DFT results

| crystal | space group | method | remark | energy of mixing ΔE_mix (reference states: Ag4SiGeSe6 and Ag4SiGeS6, both in space group Cm) [meV atom⁻¹] |
|---|---|---|---|---|
| monoclinic Ag4SiGeSe2S4 | Cm | LDA | doubtful: it includes the strain energy of another functional's geometry | -16.88 |